We ran r2SCAN on tetragonal SrMgIr2Si in #129 and found that its Im ε_inter at ħω = 0.5 eV is 36, its Im ε_inter at ħω = 0.75 eV is 31, its Im ε_inter at ħω = 1 eV is 26, its Im ε_inter at ħω = 1.25 eV is 20, its Im ε_inter at ħω = 1.5 eV is 19 and its Im ε_inter at ħω = 2 eV is 20. When MgHf2C in P63/mmc is calculated with r2SCAN, the Im ε_inter at ħω = 3 eV is 8.5 and the Im ε_inter at ħω = 5 eV is 8.1. We ran r2SCAN on orthorhombic Hf3IrC in #63 and found that its Im ε_inter at ħω = 0.5 eV is 55, its Im ε_inter at ħω = 0.75 eV is 48, its Im ε_inter at ħω = 1 eV is 32, its Im ε_inter at ħω = 1.25 eV is 31, its Im ε_inter at ħω = 1.5 eV is 25 and its Im ε_inter at ħω = 2 eV is 19. We ran r2SCAN on orthorhombic Hf2PdPt in #38 and found that its Im ε_inter at ħω = 0.5 eV is 46, its Im ε_inter at ħω = 0.75 eV is 52, its Im ε_inter at ħω = 1 eV is 43, its Im ε_inter at ħω = 1.25 eV is 32, its Im ε_inter at ħω = 1.5 eV is 28 and its Im ε_inter at ħω = 2 eV is 18. We ran r2SCAN on tetragonal LaMg6Si2 in #123 and found that its Im ε_inter at ħω = 3 eV is 12 and its Im ε_inter at ħω = 5 eV is 3.2. When UOs2 in P63/mmc is calculated with r2SCAN, the Im ε_inter at ħω = 0.5 eV is 116, the Im ε_inter at ħω = 0.75 eV is 89, the Im ε_inter at ħω = 1 eV is 66, the Im ε_inter at ħω = 1.25 eV is 49, the Im ε_inter at ħω = 1.5 eV is 42 and the Im ε_inter at ħω = 2 eV is 37. When trigonal ScZrSnC in #164 is calculated with r2SCAN, the Im ε_inter at ħω = 3 eV is 12 and the Im ε_inter at ħω = 5 eV is 9.5. When Sr2Pd3AgZn4 in P-4m2 is calculated with r2SCAN, the Im ε_inter at ħω = 3 eV is 6.0 and the Im ε_inter at ħω = 5 eV is 2.9. We ran r2SCAN+rVV10 on monoclinic Ba5InBr5 in #12 and found that its Im ε_inter at ħω = 3 eV is 2.2 and its Im ε_inter at ħω = 5 eV is 1.9. When orthorhombic BaSn5 in #71 is calculated with r2SCAN, the Im ε_inter at ħω = 3 eV is 8.5 and the Im ε_inter at ħω = 5 eV is 5.3. When hexagonal BaAg2Al3 in #191 is calculated with r2SCAN, the Im ε_inter at ħω = 0.5 eV is 18, the Im ε_inter at ħω = 0.75 eV is 20, the Im ε_inter at ħω = 1 eV is 25, the Im ε_inter at ħω = 1.25 eV is 40, the Im ε_inter at ħω = 1.5 eV is 35 and the Im ε_inter at ħω = 2 eV is 20. We ran r2SCAN on cubic ScFe4Al in #216 and found that its Im ε_inter at ħω = 0.5 eV is 99, its Im ε_inter at ħω = 0.75 eV is 74, its Im ε_inter at ħω = 1 eV is 46, its Im ε_inter at ħω = 1.25 eV is 28, its Im ε_inter at ħω = 1.5 eV is 24 and its Im ε_inter at ħω = 2 eV is 18. When orthorhombic La5CoAu2 in #55 is calculated with r2SCAN, the Im ε_inter at ħω = 3 eV is 9.7 and the Im ε_inter at ħω = 5 eV is 6.5. We ran r2SCAN on tetragonal HfAl2Ge in #139 and found that its Im ε_inter at ħω = 0.5 eV is 12, its Im ε_inter at ħω = 0.75 eV is 8.5, its Im ε_inter at ħω = 1 eV is 47, its Im ε_inter at ħω = 1.25 eV is 30, its Im ε_inter at ħω = 1.5 eV is 24 and its Im ε_inter at ħω = 2 eV is 32. When orthorhombic ScZrCu10 in #47 is calculated with r2SCAN, the Im ε_inter at ħω = 0.5 eV is 89, the Im ε_inter at ħω = 0.75 eV is 78, the Im ε_inter at ħω = 1 eV is 44, the Im ε_inter at ħω = 1.25 eV is 26, the Im ε_inter at ħω = 1.5 eV is 18 and the Im ε_inter at ħω = 2 eV is 15. When orthorhombic La3PdGa10 in #47 is calculated with r2SCAN, the Im ε_inter at ħω = 3 eV is 17 and the Im ε_inter at ħω = 5 eV is 8.2. When orthorhombic PdAsS in #31 is calculated with r2SCAN, the Im ε_inter at ħω = 3 eV is 14 and the Im ε_inter at ħω = 5 eV is 5.9. We ran r2SCAN on orthorhombic Cu5Ag in #65 and found that its Im ε_inter at ħω = 0.5 eV is 10, its Im ε_inter at ħω = 0.75 eV is 2.7, its Im ε_inter at ħω = 1 eV is 1.1, its Im ε_inter at ħω = 1.25 eV is 0.51, its Im ε_inter at ħω = 1.5 eV is 0.30 and its Im ε_inter at ħω = 2 eV is 6.7. We ran r2SCAN on tetragonal Ca2MgNi3As4 in #115 and found that its Im ε_inter at ħω = 0.5 eV is 60, its Im ε_inter at ħω = 0.75 eV is 45, its Im ε_inter at ħω = 1 eV is 24, its Im ε_inter at ħω = 1.25 eV is 14, its Im ε_inter at ħω = 1.5 eV is 10 and its Im ε_inter at ħω = 2 eV is 4.3. We ran r2SCAN on tetragonal Sc2Ru5AlSi2 in #127 and found that its Im ε_inter at ħω = 3 eV is 17 and its Im ε_inter at ħω = 5 eV is 9.3. We ran r2SCAN on tetragonal HfPt12In3 in #123 and found that its Im ε_inter at ħω = 3 eV is 17 and its Im ε_inter at ħω = 5 eV is 7.9. We ran r2SCAN+rVV10 on Rb(NH3)2Se in C2/c and found that its Im ε_inter at ħω = 3 eV is 0.95 and its Im ε_inter at ħω = 5 eV is 0.95. We ran r2SCAN on cubic SrZn13 in #226 and found that its Im ε_inter at ħω = 0.5 eV is 42, its Im ε_inter at ħω = 0.75 eV is 46, its Im ε_inter at ħω = 1 eV is 56, its Im ε_inter at ħω = 1.25 eV is 69, its Im ε_inter at ħω = 1.5 eV is 52 and its Im ε_inter at ħω = 2 eV is 43. When orthorhombic Ag5Zn2Al in #55 is calculated with r2SCAN, the Im ε_inter at ħω = 3 eV is 6.8 and the Im ε_inter at ħω = 5 eV is 3.2.